ordered ScTe₀.₅S₀.₅ (space group P6₃/mmc), under biaxial strain of -3.6% in the (0001) plane, other dimensions fixed / PBEsol / 300 K lattice-scattering resistivity in the basal plane 15.22 μΩ-cm / phonon contribution to the c-axis resistivity at room temperature 24.62 μΩ-cm / electron-phonon mass enhancement parameter λ 0.100 / electronic mean free path at room temperature 23.38 nm
Ta₂Mo₂C₃ (space group R3m) / r2SCAN / 300 K lattice-scattering resistivity in the basal plane 39.10 μΩ-cm / phonon contribution to the c-axis resistivity at room temperature 132.7 μΩ-cm / electron-phonon mass enhancement parameter λ 0.714 / electronic mean free path at room temperature 2.846 nm
Mo (space group Im-3m), +1.5% uniaxial strain along [001] / r2SCAN / 300 K lattice-scattering resistivity in the basal plane 5.595 μΩ-cm / phonon contribution to the c-axis resistivity at room temperature 5.657 μΩ-cm / electron-phonon mass enhancement parameter λ 0.427 / electronic mean free path at room temperature 12.88 nm [observed: unstrained Mo (bcc, Im-3m): resistivity 5 μΩ cm (298 K), resistivity 5.3 μΩ cm (bulk), electron–phonon coupling constant 0.41 (by McMillan's formula, from McMillan equation with mu* = 0.13)]
Au₃AgCu₂ (space group P4/mmm) / r2SCAN / 300 K lattice-scattering resistivity in the basal plane 2.831 μΩ-cm / phonon contribution to the c-axis resistivity at room temperature 3.768 μΩ-cm / electron-phonon mass enhancement parameter λ 0.201 / electronic mean free path at room temperature 29.65 nm